Calculated properties

According to a collision-limit estimate on ωB97M(2)//PBE0-D3(BJ), the gas-phase reaction Zr(OMe)3(OtBu) → Zr(OMe)2(OtBu) + OMe (remark: not checked against measurements) has a log10 of an upper bound on the high-pressure rate constant in s⁻¹ (200 °C) of -31.9, a log10 of an upper bound on the high-pressure rate constant in s⁻¹ (300 °C) of -22.8 and a log10 of an upper bound on the high-pressure rate constant in s⁻¹ (400 °C) of -16.4. According to a collision-limit estimate on CCSD(T)//PBE0-D3(BJ), the gas-phase reaction TiCpCl3 → TiCpCl2 + Cl (remark: not checked against measurements) has a log10 of an upper bound on the high-pressure rate constant in s⁻¹ (200 °C) of -20.8, a log10 of an upper bound on the high-pressure rate constant in s⁻¹ (300 °C) of -14.0 and a log10 of an upper bound on the high-pressure rate constant in s⁻¹ (400 °C) of -9.2. At the a collision-limit estimate on r²SCAN-D4//PBE0-D3(BJ) level, the gas-phase reaction Mo(PhEt)2 → Mo(PhEt) + PhEt (PhEt: ethylbenzene) (remark: not checked against measurements) shows a log10 of an upper bound on the high-pressure rate constant in s⁻¹ (200 °C) of -18.3, a log10 of an upper bound on the high-pressure rate constant in s⁻¹ (300 °C) of -11.5 and a log10 of an upper bound on the high-pressure rate constant in s⁻¹ (400 °C) of -6.7. At the a collision-limit estimate on r²SCAN-D4//PBE0-D3(BJ) level, the gas-phase reaction Mo(OiPr)6 → Mo(OiPr)5 + OiPr (remark: not checked against measurements) shows a log10 of an upper bound on the high-pressure rate constant in s⁻¹ (200 °C) of -5.5, a log10 of an upper bound on the high-pressure rate constant in s⁻¹ (300 °C) of -0.9 and a log10 of an upper bound on the high-pressure rate constant in s⁻¹ (400 °C) of 2.4. At the a collision-limit estimate on ωB97M-V//PBE0-D3(BJ) level, the gas-phase reaction SiF3(OSiH3) → SiF2(OSiH3) + F (remark: not checked against measurements) shows a log10 of an upper bound on the high-pressure rate constant in s⁻¹ (200 °C) of -58.0, a log10 of an upper bound on the high-pressure rate constant in s⁻¹ (300 °C) of -44.8 and a log10 of an upper bound on the high-pressure rate constant in s⁻¹ (400 °C) of -35.6. At the a collision-limit estimate on CCSD(T)//PBE0-D3(BJ) level, the gas-phase reaction [Ga(NEtMe)]2 → 2 Ga(NEtMe) (remark: not checked against measurements) shows a log10 of an upper bound on the high-pressure rate constant in s⁻¹ (200 °C) of 9.4, a log10 of an upper bound on the high-pressure rate constant in s⁻¹ (300 °C) of 11.2 and a log10 of an upper bound on the high-pressure rate constant in s⁻¹ (400 °C) of 12.4. At the a collision-limit estimate on r²SCAN-D4//PBE0-D3(BJ) level, the gas-phase reaction Zr(MeCp)(NH2)3 → Zr(MeCp)(NH2)2 + NH2 (remark: not checked against measurements) shows a log10 of an upper bound on the high-pressure rate constant in s⁻¹ (200 °C) of -23.0, a log10 of an upper bound on the high-pressure rate constant in s⁻¹ (300 °C) of -15.7 and a log10 of an upper bound on the high-pressure rate constant in s⁻¹ (400 °C) of -10.7. According to a collision-limit estimate on r²SCAN-D4//PBE0-D3(BJ), the gas-phase reaction CoCp(C2Me2)(CO) → CoCp(C2Me2) + CO (C2Me2: 2-butyne) (remark: not checked against measurements; a ground state's spin is unsure) has a log10 of an upper bound on the high-pressure rate constant in s⁻¹ (200 °C) of 3.2, a log10 of an upper bound on the high-pressure rate constant in s⁻¹ (300 °C) of 5.9 and a log10 of an upper bound on the high-pressure rate constant in s⁻¹ (400 °C) of 7.8. At the a collision-limit estimate on r²SCAN-D4//PBE0-D3(BJ) level, the gas-phase reaction TaF5(SMe2) → TaF5 + Me2S (remark: not checked against measurements) shows a log10 of an upper bound on the high-pressure rate constant in s⁻¹ (200 °C) of 7.4, a log10 of an upper bound on the high-pressure rate constant in s⁻¹ (300 °C) of 9.2 and a log10 of an upper bound on the high-pressure rate constant in s⁻¹ (400 °C) of 10.5. According to a collision-limit estimate on CCSD(T)//PBE0-D3(BJ), the gas-phase reaction BHCl2 → BCl2 + H (remark: not checked against measurements) has a log10 of an upper bound on the high-pressure rate constant in s⁻¹ (200 °C) of -31.6, a log10 of an upper bound on the high-pressure rate constant in s⁻¹ (300 °C) of -23.1 and a log10 of an upper bound on the high-pressure rate constant in s⁻¹ (400 °C) of -17.2. At the a collision-limit estimate on PBE0-D3(BJ) level, the gas-phase reaction [Ag(iPr-amd)]2 → 2 Ag(iPr-amd) (iPr-amd: N,N'-diisopropylacetamidinato) (remark: not checked against measurements) shows a log10 of an upper bound on the high-pressure rate constant in s⁻¹ (200 °C) of -11.9, a log10 of an upper bound on the high-pressure rate constant in s⁻¹ (300 °C) of -6.0 and a log10 of an upper bound on the high-pressure rate constant in s⁻¹ (400 °C) of -1.9. According to a collision-limit estimate on ωB97M(2)//PBE0-D3(BJ), the gas-phase reaction Pt(MeCp)Me3 → Pt(MeCp)Me2 + Me (remark: not checked against measurements) has a log10 of an upper bound on the high-pressure rate constant in s⁻¹ (200 °C) of -6.3, a log10 of an upper bound on the high-pressure rate constant in s⁻¹ (300 °C) of -1.9 and a log10 of an upper bound on the high-pressure rate constant in s⁻¹ (400 °C) of 1.2. According to a collision-limit estimate on PBE0-D3(BJ), the gas-phase reaction Zr(SiMe3)Cl3 → ZrCl3 + SiMe3 (remark: not checked against measurements) has a log10 of an upper bound on the high-pressure rate constant in s⁻¹ (200 °C) of -6.1, a log10 of an upper bound on the high-pressure rate constant in s⁻¹ (300 °C) of -1.6 and a log10 of an upper bound on the high-pressure rate constant in s⁻¹ (400 °C) of 1.5. According to a collision-limit estimate on ωB97M(2)//PBE0-D3(BJ), the gas-phase reaction Ti(OEt)4 → Ti(OEt)3 + OEt (remark: not checked against measurements) has a log10 of an upper bound on the high-pressure rate constant in s⁻¹ (200 °C) of -22.6, a log10 of an upper bound on the high-pressure rate constant in s⁻¹ (300 °C) of -14.9 and a log10 of an upper bound on the high-pressure rate constant in s⁻¹ (400 °C) of -9.5. According to a collision-limit estimate on PBE0-D3(BJ), the gas-phase reaction CoCp(cod) → Co(cod) + Cp (cod: 1,5-cyclooctadiene) (remark: not checked against measurements) has a log10 of an upper bound on the high-pressure rate constant in s⁻¹ (200 °C) of -19.5, a log10 of an upper bound on the high-pressure rate constant in s⁻¹ (300 °C) of -12.5 and a log10 of an upper bound on the high-pressure rate constant in s⁻¹ (400 °C) of -7.6. According to a collision-limit estimate on ωB97M(2)//PBE0-D3(BJ), the gas-phase reaction Ag(hfac)(PF3) → Ag(hfac) + PF3 (hfac: hexafluoroacetylacetonato) (remark: not checked against measurements) has a log10 of an upper bound on the high-pressure rate constant in s⁻¹ (200 °C) of 6.8, a log10 of an upper bound on the high-pressure rate constant in s⁻¹ (300 °C) of 8.8 and a log10 of an upper bound on the high-pressure rate constant in s⁻¹ (400 °C) of 10.2.